Computed values

| crystal | space group | method | N(E) within ~0.2 eV of E_F [states/eV per atom] |
|---|---|---|---|
| WRh2 | Cmcm | MS2 | 0.804 |